Calculated properties

At the DFT (r2SCAN) level, Ir3La2Si [R-3m] shows a bare intraband plasma frequency ħω_p of 4.54 eV, a lowest principal unscreened plasma frequency of 4.15 eV, an energy of the lowest-lying plasmon of 14.46 eV, a −ε_1/ε_2 at 633 nm of 0.03, a solar absorptivity of the opaque material of 41 % and a visible light transmission (VLT) through a 10 nm film of 22 %. According to DFT (r2SCAN), Y3Pd2Cu4 [C2/m] has a bare intraband plasma frequency ħω_p of 4.61 eV, a lowest principal unscreened plasma frequency of 3.80 eV, an energy of the lowest-lying plasmon of 11.72 eV, a −ε_1/ε_2 at 633 nm of 0.58, a solar absorptivity of the opaque material of 36 % and a visible light transmission (VLT) through a 10 nm film of 36 %. At the DFT (r2SCAN) level, Ga6Zn7 [R-3m] shows a bare intraband plasma frequency ħω_p of 7.85 eV, a lowest principal unscreened plasma frequency of 7.05 eV, an energy of the lowest-lying plasmon of 13.11 eV, a −ε_1/ε_2 at 633 nm of 2.1, a solar absorptivity of the opaque material of 12 % and a visible light transmission (VLT) through a 10 nm film of 10 %. At the DFT (r2SCAN) level, Ca2Ni3Al9 [Cmcm] shows a bare intraband plasma frequency ħω_p of 3.10 eV, a lowest principal unscreened plasma frequency of 2.32 eV, an energy of the lowest-lying plasmon of 15.61 eV, a solar absorptivity of the opaque material of 44 %, a visible light transmission (VLT) through a 10 nm film of 12 % and a width of the hyperbolic frequency range of 0.00 eV. At the DFT (r2SCAN) level, CuInGa [F-43m] shows a bare intraband plasma frequency ħω_p of 8.70 eV, an energy of the lowest-lying plasmon of 12.94 eV, a solar absorptivity of the opaque material of 21 %, a visible light transmission (VLT) through a 10 nm film of 9 % and an interband ε_2 averaged over 800–2500 nm of 24. According to DFT (r2SCAN), CaIr12B6 [R-3m] has a bare intraband plasma frequency ħω_p of 2.92 eV, a lowest principal unscreened plasma frequency of 2.79 eV, an energy of the lowest-lying plasmon of 16.45 eV, a solar absorptivity of the opaque material of 42 %, a visible light transmission (VLT) through a 10 nm film of 17 % and a width of the hyperbolic frequency range of 0.00 eV. According to DFT (r2SCAN), Zn2Pd4Y3 [C2/m] has a bare intraband plasma frequency ħω_p of 3.96 eV, a lowest principal unscreened plasma frequency of 3.32 eV, an energy of the lowest-lying plasmon of 11.63 eV, a −ε_1/ε_2 at 633 nm of 0.53, a solar absorptivity of the opaque material of 38 % and a visible light transmission (VLT) through a 10 nm film of 37 %. According to DFT (r2SCAN), FeCrVGe [F-43m] has a bare intraband plasma frequency ħω_p of 2.73 eV, an energy of the lowest-lying plasmon of 9.14 eV, a solar absorptivity of the opaque material of 45 %, a visible light transmission (VLT) through a 10 nm film of 10 % and an interband ε_2 averaged over 800–2500 nm of 21. According to DFT (r2SCAN), BiSn2Ag7Mg2 [Cmmm] has a bare intraband plasma frequency ħω_p of 5.71 eV, a lowest principal unscreened plasma frequency of 4.69 eV, an energy of the lowest-lying plasmon of 10.32 eV, a −ε_1/ε_2 at 633 nm of 0.66, a solar absorptivity of the opaque material of 29 % and a visible light transmission (VLT) through a 10 nm film of 25 %. According to DFT (r2SCAN), Pd3La2Sb [P63/mmc] has a bare intraband plasma frequency ħω_p of 2.12 eV, a lowest principal unscreened plasma frequency of 0.50 eV, an energy of the lowest-lying plasmon of 10.77 eV, a solar absorptivity of the opaque material of 49 %, a visible light transmission (VLT) through a 10 nm film of 19 % and a width of the hyperbolic frequency range of 0.10 eV. According to DFT (r2SCAN), RuSc [Imma] has a bare intraband plasma frequency ħω_p of 3.88 eV, a lowest principal unscreened plasma frequency of 3.59 eV, an energy of the lowest-lying plasmon of 10.43 eV, a solar absorptivity of the opaque material of 42 %, a visible light transmission (VLT) through a 10 nm film of 19 % and a width of the hyperbolic frequency range of 0.00 eV. According to DFT (r2SCAN), Ni6SbAs [P4/mmm] has a bare intraband plasma frequency ħω_p of 3.72 eV, a lowest principal unscreened plasma frequency of 3.33 eV, an energy of the lowest-lying plasmon of 17.57 eV, a −ε_1/ε_2 at 633 nm of 0.48, a solar absorptivity of the opaque material of 40 % and a visible light transmission (VLT) through a 10 nm film of 26 %. At the DFT (r2SCAN) level, Y2Rh5Ga4 [Fmmm] shows a bare intraband plasma frequency ħω_p of 3.37 eV, a lowest principal unscreened plasma frequency of 2.12 eV, an energy of the lowest-lying plasmon of 12.64 eV, a −ε_1/ε_2 at 633 nm of 0.20, a solar absorptivity of the opaque material of 39 % and a visible light transmission (VLT) through a 10 nm film of 29 %. At the DFT (r2SCAN) level, Al3Pd2Sc3 [P-62m] shows a bare intraband plasma frequency ħω_p of 3.90 eV, a lowest principal unscreened plasma frequency of 2.81 eV, an energy of the lowest-lying plasmon of 12.99 eV, a −ε_1/ε_2 at 633 nm of 0.28, a solar absorptivity of the opaque material of 37 % and a visible light transmission (VLT) through a 10 nm film of 26 %. At the DFT (r2SCAN) level, gamma′-Co3W shows a bare intraband plasma frequency ħω_p of 3.52 eV, an energy of the lowest-lying plasmon of 10.57 eV, a solar absorptivity of the opaque material of 34 %, a visible light transmission (VLT) through a 10 nm film of 7 % and an interband ε_2 averaged over 800–2500 nm of 43. At the r²SCAN+rVV10 level, Bi2FeLa4 [I4/mmm] shows a bare intraband plasma frequency ħω_p of 2.88 eV, a lowest principal unscreened plasma frequency of 2.52 eV, an energy of the lowest-lying plasmon of 10.49 eV, a solar absorptivity of the opaque material of 54 %, a visible light transmission (VLT) through a 10 nm film of 32 % and a width of the hyperbolic frequency range of 0.00 eV. According to DFT (r2SCAN), Pd2ScSi [Cmcm] has a bare intraband plasma frequency ħω_p of 3.86 eV, a lowest principal unscreened plasma frequency of 2.87 eV, an energy of the lowest-lying plasmon of 16.91 eV, a solar absorptivity of the opaque material of 46 %, a visible light transmission (VLT) through a 10 nm film of 25 % and a width of the hyperbolic frequency range of 0.00 eV. According to r²SCAN+rVV10, Y6Ge2BiTe3 [C2/m] has a bare intraband plasma frequency ħω_p of 2.92 eV, a lowest principal unscreened plasma frequency of 2.69 eV, an energy of the lowest-lying plasmon of 0.79 eV, an interband absorption edge of 0.92 eV, a transparency bandwidth above the plasmon resonance of 0.13 eV and a solar absorptivity of the opaque material of 63 %. According to DFT (r2SCAN), Mg2NiIrGe2 [Ibam] has a bare intraband plasma frequency ħω_p of 3.58 eV, a lowest principal unscreened plasma frequency of 3.10 eV, an energy of the lowest-lying plasmon of 17.71 eV, a solar absorptivity of the opaque material of 46 %, a visible light transmission (VLT) through a 10 nm film of 34 % and a width of the hyperbolic frequency range of 0.00 eV. At the DFT (r2SCAN) level, HfZr3Bi2As2 [P3m1] shows a bare intraband plasma frequency ħω_p of 2.32 eV, a lowest principal unscreened plasma frequency of 2.05 eV, an energy of the lowest-lying plasmon of 17.38 eV, a solar absorptivity of the opaque material of 48 %, a visible light transmission (VLT) through a 10 nm film of 27 % and a width of the hyperbolic frequency range of 0.00 eV. At the DFT (r2SCAN) level, Ag6Sr2P5 [I4/mmm] shows a bare intraband plasma frequency ħω_p of 2.96 eV, a lowest principal unscreened plasma frequency of 2.66 eV, an energy of the lowest-lying plasmon of 13.65 eV, a solar absorptivity of the opaque material of 62 %, a visible light transmission (VLT) through a 10 nm film of 45 % and a width of the hyperbolic frequency range of 0.00 eV. According to DFT (r2SCAN), Ca2Pt3InGa4 [P-4m2] has a bare intraband plasma frequency ħω_p of 5.23 eV, a lowest principal unscreened plasma frequency of 3.43 eV, an energy of the lowest-lying plasmon of 13.64 eV, a −ε_1/ε_2 at 633 nm of 0.87, a solar absorptivity of the opaque material of 32 % and a visible light transmission (VLT) through a 10 nm film of 36 %. At the DFT (r2SCAN) level, W3V4Ta [Pmmm] shows a bare intraband plasma frequency ħω_p of 6.67 eV, a lowest principal unscreened plasma frequency of 5.90 eV, an energy of the lowest-lying plasmon of 16.27 eV, a solar absorptivity of the opaque material of 36 %, a visible light transmission (VLT) through a 10 nm film of 18 % and a width of the hyperbolic frequency range of 0.00 eV. According to DFT (r2SCAN), Al2Cu3Sr [Cmcm] has a bare intraband plasma frequency ħω_p of 3.86 eV, a lowest principal unscreened plasma frequency of 3.48 eV, an energy of the lowest-lying plasmon of 12.07 eV, a −ε_1/ε_2 at 633 nm of 0.33, a solar absorptivity of the opaque material of 38 % and a visible light transmission (VLT) through a 10 nm film of 29 %. At the DFT (r2SCAN) level, V4NbHf [F-43m] shows a bare intraband plasma frequency ħω_p of 3.22 eV, an energy of the lowest-lying plasmon of 9.88 eV, a solar absorptivity of the opaque material of 36 %, a visible light transmission (VLT) through a 10 nm film of 11 % and an interband ε_2 averaged over 800–2500 nm of 49. According to DFT (r2SCAN), AlMg4Ba2Ge3 [P-4m2] has a bare intraband plasma frequency ħω_p of 3.57 eV, a lowest principal unscreened plasma frequency of 0.84 eV, an energy of the lowest-lying plasmon of 11.75 eV, a solar absorptivity of the opaque material of 52 %, a visible light transmission (VLT) through a 10 nm film of 28 % and a width of the hyperbolic frequency range of 0.15 eV. At the DFT (r2SCAN) level, Sn6RhSc2 [Cmmm] shows a bare intraband plasma frequency ħω_p of 4.58 eV, a lowest principal unscreened plasma frequency of 3.58 eV, an energy of the lowest-lying plasmon of 14.35 eV, a −ε_1/ε_2 at 633 nm of 0.09, a solar absorptivity of the opaque material of 38 % and a visible light transmission (VLT) through a 10 nm film of 21 %. According to r²SCAN+rVV10, BiSn2Sb [R-3m] has a bare intraband plasma frequency ħω_p of 8.68 eV, a lowest principal unscreened plasma frequency of 8.63 eV, an energy of the lowest-lying plasmon of 5.03 eV, a −ε_1/ε_2 at 633 nm of 2.3, a solar absorptivity of the opaque material of 12 % and a visible light transmission (VLT) through a 10 nm film of 16 %. At the DFT (r2SCAN) level, Ta5BaO8 [P4/m] shows a bare intraband plasma frequency ħω_p of 2.42 eV, a lowest principal unscreened plasma frequency of 2.11 eV, an energy of the lowest-lying plasmon of 0.82 eV, an interband absorption edge of 0.82 eV, a transparency bandwidth above the plasmon resonance of 0.01 eV and a solar absorptivity of the opaque material of 69 %. At the DFT (r2SCAN) level, LaRhGeO [P4/nmm] shows a bare intraband plasma frequency ħω_p of 2.63 eV, a lowest principal unscreened plasma frequency of 1.00 eV, an energy of the lowest-lying plasmon of 0.72 eV, a transparency bandwidth above the plasmon resonance of 0.11 eV, a solar absorptivity of the opaque material of 58 % and a visible light transmission (VLT) through a 10 nm film of 29 %. At the DFT (r2SCAN) level, Zn2Pt3Zr [P-3m1] shows a bare intraband plasma frequency ħω_p of 4.90 eV, a lowest principal unscreened plasma frequency of 3.36 eV, an energy of the lowest-lying plasmon of 13.30 eV, a −ε_1/ε_2 at 633 nm of 0.33, a solar absorptivity of the opaque material of 36 % and a visible light transmission (VLT) through a 10 nm film of 31 %. At the DFT (r2SCAN) level, GaNi5Si [P4/mmm] shows a bare intraband plasma frequency ħω_p of 4.07 eV, a lowest principal unscreened plasma frequency of 3.76 eV, an energy of the lowest-lying plasmon of 17.28 eV, a −ε_1/ε_2 at 633 nm of 0.68, a solar absorptivity of the opaque material of 35 % and a visible light transmission (VLT) through a 10 nm film of 27 %.